Calculated properties

When In2Al2PAs3 in Amm2 is calculated with DFT (PBEsol), the bulk modulus is 67 GPa.
When ordered CdTe0.5Se0.5 in P-4m2 is calculated with optB88-vdW, the bulk modulus is 41 GPa.
When ordered AlP0.2As0.8 in I-4m2 is calculated with PET-MAD-S 1.6 (machine-learned potential), the bulk modulus is 70 GPa.
We ran SevenNet-0 (machine-learned potential) on Mg2Ag in I4/mmm and found that its bulk modulus is 52 GPa.
We ran SevenNet-0 (machine-learned potential) on BiSb3Se2Te4 in Pm and found that its bulk modulus is 21 GPa.
We ran MACE-MPA-0 (machine-learned potential) on CaCO in I4mm and found that its bulk modulus is 93 GPa.
When In2PBr in Pmn21 is calculated with PET-OMAD-S (machine-learned potential), the bulk modulus is 28 GPa.
When L12 FeNi3 in Pm-3m is calculated with MEAM (force field), the bulk modulus is 184 GPa.
We ran MACE-MPA-0 (machine-learned potential) on HfSnS4 in Imma and found that its bulk modulus is 42 GPa.
We ran PET-OMat-S (machine-learned potential) on ordered FeSn0.5Ge0.5 in P-6m2 and found that its bulk modulus is 98 GPa.
When MoSiC2 in R3m is calculated with PET-OMAD-S (machine-learned potential), the bulk modulus is 215 GPa.
When Al2Ga2PAs2Sb in Cm is calculated with DFT (PBEsol), the bulk modulus is 68 GPa.
We ran MACE-MPA-0 (machine-learned potential) on Y4Hf3SnO14 in R-3m and found that its bulk modulus is 181 GPa.
When ordered LiZnAs0.75P0.25 in P-43m is calculated with PET-OMAD-S (machine-learned potential), the bulk modulus is 61 GPa.
When half-Heusler LiGaSi is calculated with DFT (PBEsol), the bulk modulus is 64 GPa.
When CsLaCdN2 in Cmc21 is calculated with PET-MAD-S 1.6 (machine-learned potential), the bulk modulus is 58 GPa.
We ran PET-MAD-S 1.6 (machine-learned potential) on W6C5 in C2/m and found that its bulk modulus is 362 GPa.
We ran PET-OMat-S (machine-learned potential) on ordered Hf0.25Zr0.5Ti1.25N in Amm2 and found that its bulk modulus is 185 GPa.
When Al2InGa3P6 in Cm is calculated with GFN1-xTB (tight binding), the bulk modulus is 71 GPa.
When ordered MoS0.75Se0.5Te0.75 in Cm is calculated with PBE+D3(BJ), the bulk modulus is 53 GPa.
We ran DFT (PBE) on InAlO3 in Cc and found that its bulk modulus is 87 GPa.
When Ta2W2CN3 in P3m1 is calculated with DFT (PBEsol), the bulk modulus is 379 GPa.
When B4N2PAs in P3m1 is calculated with DFT (PBE), the bulk modulus is 196 GPa.
When ordered Ga0.5In0.5As0.375P0.125Sb0.5 in P3m1 is calculated with PET-OMat-S+D3(BJ) (machine-learned potential), the bulk modulus is 52 GPa.